{"formula": "Hf1 S1 Se7 Sn3", "sg": "No. 8", "case": "-0.5% uniaxial strain parallel to [010]", "xc": "r²SCAN+rVV10", "E_strained − E_unstrained [meV per atom]": 0.227, "σ_uniaxial (tensile > 0) [GPa]": -0.571}
{"formula": "TiPt5P", "sg": "P4/mmm", "case": "+3% biaxial strain in the (001) plane", "xc": "r2SCAN meta-GGA", "remark": "doubtful", "E_strained − E_unstrained [meV per atom]": 25.24}
{"formula": "Al3 Cu7 Ru2", "sg": "No. 119", "case": "+3% isotropic strain within the (001) plane", "xc": "PET-OMat-S (machine-learned potential)", "E_strained − E_unstrained [meV per atom]": 1.983, "average in-plane stress (σxx + σyy)/2 (tensile > 0) [GPa]": 1.021}
{"formula": "Al1 Fe2 Ga1 H12 K2", "sg": "No. 5", "case": "-1.5% isotropic strain within the (001) plane", "xc": "DFT (PBEsol)", "E_strained − E_unstrained [meV per atom]": 1.514, "average in-plane stress (σxx + σyy)/2 (tensile > 0) [GPa]": -1.308}
{"formula": "Mo2 O12 Y5", "sg": "No. 12", "case": "+1.5% uniaxial strain parallel to [100]", "xc": "SevenNet-0 (machine-learned potential)", "E_strained − E_unstrained [meV per atom]": 1.699, "σ_uniaxial (tensile > 0) [GPa]": 2.671}
{"formula": "Ge1 Mn3", "sg": "No. 221", "case": "shear strain of +3% between the [001] and [110] directions", "xc": "SevenNet-l3i5 (machine-learned potential)", "E_strained − E_unstrained [meV per atom]": 3.334, "shearing stress (τ) [GPa]": 2.906}
{"formula": "LiAs3O8", "sg": "C2/m", "case": "-1.5% biaxial strain in the (001) plane", "xc": "r2SCAN meta-GGA", "E_strained − E_unstrained [meV per atom]": 4.853, "average in-plane stress (σxx + σyy)/2 (tensile > 0) [GPa]": -4.124}
{"formula": "Ge2 Ni1 Ru1 Sr1", "sg": "No. 119", "case": "+1.6% isotropic strain within the (100) plane", "xc": "PET-OMat-S (machine-learned potential)", "E_strained − E_unstrained [meV per atom]": 3.781, "average in-plane stress (σxx + σyy)/2 (tensile > 0) [GPa]": 1.929}
{"formula": "weberite Na2NiCrF7", "case": "-0.5% isotropic strain within the (001) plane", "xc": "SevenNet-l3i5+D3(BJ) (machine-learned potential)", "E_strained − E_unstrained [meV per atom]": 0.278, "average in-plane stress (σxx + σyy)/2 (tensile > 0) [GPa]": -0.708}
{"formula": "Al7 Co2 Cu2 Ni3", "sg": "No. 38", "case": "-2% isotropic strain within the (010) plane", "xc": "MACE-MPA-0 (machine-learned potential)", "E_strained − E_unstrained [meV per atom]": 10.77, "average in-plane stress (σxx + σyy)/2 (tensile > 0) [GPa]": -7.466}
{"formula": "Cr1 Nb6", "sg": "No. 12", "case": "+3% isotropic strain within the (010) plane", "xc": "PET-MAD-S 1.6 (machine-learned potential)", "E_strained − E_unstrained [meV per atom]": 20.38, "average in-plane stress (σxx + σyy)/2 (tensile > 0) [GPa]": 6.382}
{"formula": "Al3 As2 B4 P5", "sg": "No. 44", "case": "+1.5% equibiaxial strain in (010), other strain components zero", "xc": "r2SCAN meta-GGA", "E_strained − E_unstrained [meV per atom]": 6.579, "average in-plane stress (σxx + σyy)/2 (tensile > 0) [GPa]": 4.418}
{"formula": "Hg5ZnS2Te4", "sg": "P3m1", "case": "-1% uniaxial strain along [1-100]", "xc": "PET-OMat-S (machine-learned potential)", "E_strained − E_unstrained [meV per atom]": 0.355, "σ_uniaxial (tensile > 0) [GPa]": -0.373}
{"formula": "Al1 Nb1 O6 Sr2", "sg": "No. 225", "case": "+1.5% isotropic strain within the (001) plane", "xc": "DFT (PBEsol)", "E_strained − E_unstrained [meV per atom]": 5.351, "average in-plane stress (σxx + σyy)/2 (tensile > 0) [GPa]": 4.850}
{"formula": "Ba6 O8 Sn1", "sg": "No. 225", "case": "+1.5% isotropic strain within the (001) plane", "xc": "DFT (PBEsol)", "remark": "doubtful: two programs disagree under PBEsol", "E_strained − E_unstrained [meV per atom]": 4.064}
{"formula": "As1 B3 In2 N4", "sg": "No. 44", "case": "+3% isotropic strain within the (001) plane", "xc": "r²SCAN+D3(BJ)", "E_strained − E_unstrained [meV per atom]": 20.39, "average in-plane stress (σxx + σyy)/2 (tensile > 0) [GPa]": 9.436}
{"formula": "4H-Ge", "case": "shear strain of +1.5% between the [11-20] and [1-100] directions", "xc": "DFT (PBEsol)", "E_strained − E_unstrained [meV per atom]": 0.771, "shearing stress (τ) [GPa]": 0.714}
{"formula": "Ge4 Ni4 Pt3", "sg": "No. 156", "case": "+1.6% uniaxial strain parallel to [0001]", "xc": "MACE-MPA-0 (machine-learned potential)", "E_strained − E_unstrained [meV per atom]": 0.852, "σ_uniaxial (tensile > 0) [GPa]": 1.172}
{"formula": "Cu3 Zn4", "sg": "No. 139", "case": "+3% uniaxial strain parallel to [110]", "xc": "DFT (PBEsol)", "remark": "doubtful", "E_strained − E_unstrained [meV per atom]": 5.270}
{"formula": "Sc8 Se9 Te3", "sg": "No. 5", "case": "+4.5% isotropic strain within the (010) plane", "xc": "r2SCAN meta-GGA", "E_strained − E_unstrained [meV per atom]": 28.72, "average in-plane stress (σxx + σyy)/2 (tensile > 0) [GPa]": 3.755}
{"formula": "Fe1 Hf1 Pd6", "sg": "No. 123", "case": "-2.4% isotropic strain within the (001) plane", "xc": "PET-OMat-S (machine-learned potential)", "E_strained − E_unstrained [meV per atom]": 13.51, "average in-plane stress (σxx + σyy)/2 (tensile > 0) [GPa]": -6.253}
{"formula": "Al2 Ga5 P3 Sb4", "sg": "No. 160", "case": "+1% isotropic strain within the (0001) plane", "xc": "DFT (PBEsol)", "E_strained − E_unstrained [meV per atom]": 1.932, "average in-plane stress (σxx + σyy)/2 (tensile > 0) [GPa]": 1.312}
{"formula": "Si", "sg": "No. 206", "case": "-3% uniaxial strain parallel to [110]", "xc": "GFN1-xTB (tight binding)", "E_strained − E_unstrained [meV per atom]": 6.112, "σ_uniaxial (tensile > 0) [GPa]": -3.192}
{"formula": "Al1 Ga6 P1 Sb6", "sg": "No. 44", "case": "-2% isotropic strain within the (001) plane", "xc": "PET-OMat-S (machine-learned potential)", "E_strained − E_unstrained [meV per atom]": 5.977, "average in-plane stress (σxx + σyy)/2 (tensile > 0) [GPa]": -1.723}